| formula | system | theory | remark | result |
|---|---|---|---|---|
| reconstructed bare monoclinic HfO<sub>2</sub>(001) with 0.9 nm⁻² of O sites then each taken by 2 Br | recoil ejection of HfBr from the surface, kick along the outward normal to the group HfBr as a whole with ligands that it shared with its neighbours, which has 4 Hf-O and 1 Hf-Br bonds to the surface and whose Hf lies 1.93 Å below the highest atom, 1.06 nm² cell at 0 K, one trajectory after a recoil of 22.05 eV, the departing fragment being the kicked atoms with any ligands that hung on them, less any that have broken away | r2SCAN molecular dynamics | - | surface-ward force on the departing fragment at 14.1 fs 5.37 eV/Å; surface-ward force on the departing fragment at 27.67 fs 5.69 eV/Å; surface-ward force on the departing fragment at 41.62 fs 5.91 eV/Å; surface-ward force on the departing fragment at 58.37 fs 5.69 eV/Å; surface-ward force on the departing fragment at 74.09 fs 4.88 eV/Å; surface-ward force on the departing fragment at 94.82 fs 2.91 eV/Å |
| initially clean Al(111) with 21.8 F atoms added per nm² | recoil ejection of AlF from the surface, recoil of 12.74 eV along the outward normal given to the entire AlF group with the ligands it shares with neighbours, 3 Al–Al, 5 Al–F and 1 F–Al bonds to the surface, Al 1.01 Å beneath the top atom, cell area 0.83 nm², 0 K, one trajectory, leaving fragment counted as the kicked atoms and ligands that stayed on, excluding any that detached | r2SCAN molecular dynamics | - | surface-ward force on the departing fragment at 85.7 fs 2.05 eV/Å; surface-ward force on the departing fragment at 111.96 fs -0.22 eV/Å; surface-ward force on the departing fragment at 137.9 fs 1.46 eV/Å; surface-ward force on the departing fragment at 163.4 fs -5.08 eV/Å; surface-ward force on the departing fragment at 187.22 fs 4.33 eV/Å |
| a-InGaZnO<sub>4</sub>, initially bare, after adding HCl at 6.0 nm⁻² | recoil ejection of ZnCl from the surface, 4.814 eV kick of the ZnCl group as a whole away from the surface along its normal, attached through 1 Zn-O and 2 Zn-Cl bonds, Zn 1.76 Å below the topmost atom, 1.16 nm² cell at 0 K, one trajectory, fragment = kicked atoms with any co-departing ligands, minus dropped ones | r2SCAN molecular dynamics | may be off, as the trajectory didn't conserve energy well; a learned potential made the glass | surface-ward force on the departing fragment at 181.3 fs 1.12 eV/Å; surface-ward force on the departing fragment at 245.8 fs 0.28 eV/Å |
| α-cristobalite SiO<sub>2</sub>(101) with 4.9 F per square nanometre, onto which 0.6 HF per square nanometre were added | recoil ejection of SiF(OH) from the surface, E<sub>recoil</sub> = 17.18 eV applied to SiF(OH) as a whole along the outward surface normal, 2 Si-O surface bonds, Si 1.47 Å below the topmost atom, 1.63 nm² cell, 0 K, single trajectory, desorbing fragment = kicked atoms and any ligands dragged along, minus those lost | r2SCAN molecular dynamics | - | surface-ward force on the departing fragment at 7.5 fs 8.57 eV/Å; surface-ward force on the departing fragment at 16.77 fs 9.50 eV/Å; surface-ward force on the departing fragment at 26.88 fs 9.20 eV/Å; surface-ward force on the departing fragment at 44.05 fs 2.44 eV/Å; surface-ward force on the departing fragment at 74.57 fs -1.71 eV/Å |
| wz-ZnO(10-10) (bare, then O exchanged for 2 Cl, 1.5/nm²) | recoil ejection of ZnCl from the surface, outward-normal kick to the whole ZnCl group incl. shared ligands, 2 Zn-O, 1 Zn-Cl and 2 Cl-Zn bonds to the surface, Zn 2.85 Å below the highest atom, 1.34 nm² cell, 0 K, one trajectory, 6.541 eV recoil, departing fragment = kicked atoms plus ligands that stayed on them, minus any that broke away | r2SCAN molecular dynamics | - | surface-ward force on the departing fragment at 15.69 fs 3.26 eV/Å; surface-ward force on the departing fragment at 33.17 fs 2.27 eV/Å; surface-ward force on the departing fragment at 51.17 fs 1.65 eV/Å; surface-ward force on the departing fragment at 72.17 fs 1.74 eV/Å; surface-ward force on the departing fragment at 99.17 fs 0.90 eV/Å; surface-ward force on the departing fragment at 129.17 fs 0.50 eV/Å |
| H-terminated Si(111) (one H per surface Si) after addition of 2.6 HCl per nm² | recoil ejection of Cl from the surface, kick along the outward normal to the Cl atom, which has 1 Cl-Si bond to the surface and is outermost, 1.15 nm² cell at 0 K, one trajectory after a recoil of 3.997 eV, the departing fragment being the kicked atoms with any ligands that hung on them, less any that have broken away | r2SCAN molecular dynamics | - | surface-ward force on the departing fragment at 281.07 fs 0.77 eV/Å |
| O-substituted monolayer MoS<sub>2</sub> (2.9 O per nm² on S sites) | recoil ejection of MoO from the surface, outward-normal kick to the whole MoO group incl. shared ligands, 4 Mo-S, 1 Mo-O and 2 O-Mo bonds to the surface, Mo 1.66 Å below the highest atom, 1.40 nm² cell, 0 K, one trajectory, 19.29 eV recoil, departing fragment = kicked atoms plus ligands that stayed on them, minus any that broke away | r2SCAN molecular dynamics | - | surface-ward force on the departing fragment at 9.31 fs 11.70 eV/Å; surface-ward force on the departing fragment at 20.25 fs 8.28 eV/Å; surface-ward force on the departing fragment at 32.72 fs 0.70 eV/Å; surface-ward force on the departing fragment at 46.12 fs 1.33 eV/Å; surface-ward force on the departing fragment at 60.26 fs 2.48 eV/Å; surface-ward force on the departing fragment at 75.11 fs 3.68 eV/Å |
| fluorinated α-Al2O3(0001), with 15.3 bridging F per nm², then modified (O replaced by 2 F: 2.9 per nm²) | recoil ejection of AlF from the surface, E<sub>recoil</sub> = 6.767 eV applied to AlF as a whole along the outward surface normal, 5 Al-F surface bonds, Al 1.35 Å below the topmost atom, 1.37 nm² cell, 0 K, single trajectory, desorbing fragment = kicked atoms and any ligands dragged along, minus those lost | r2SCAN molecular dynamics | may be off, as the trajectory didn't conserve energy well | surface-ward force on the departing fragment at 9.86 fs 3.65 eV/Å; surface-ward force on the departing fragment at 23.16 fs 4.78 eV/Å; surface-ward force on the departing fragment at 38.45 fs 3.26 eV/Å; surface-ward force on the departing fragment at 65.38 fs 1.74 eV/Å; surface-ward force on the departing fragment at 101.28 fs -1.92 eV/Å; surface-ward force on the departing fragment at 128.28 fs 1.97 eV/Å |